[HSE06] interstitial H near the interface of amorphous SiO2 on β-Ga2O3(-201), 5.2 Å into the β-Ga2O3 from interface 1, bonded to 1 O at charge +1, bonded to 1 Ga at charge -1 (remark: one site in one model; its depth differs with its charge; this method missed its lab check): thermodynamic transition level ε(+1/-1) relative to the β-Ga2O3 VBM = 4.05 eV, transition level below conduction band of β-Ga2O3 (+1/-1) = 0.15 eV, defect level (+1/-1) above EV of a-SiO2 = 4.87 eV, E_CBM(a-SiO2) − ε(+1/-1) = 2.60 eV
[HISS] an O vacancy near the interface of amorphous Al2O3 on β-Ga2O3(-201), 1.1 Å into the amorphous Al2O3 from interface 1, at a site bonded to 3 Al (remark: one site in one model; not converged with the cell's size; a lower structure may be missing; the same calculation in HSE06 missed its lab check): thermodynamic transition level ε(+2/0) relative to the β-Ga2O3 VBM = 4.33 eV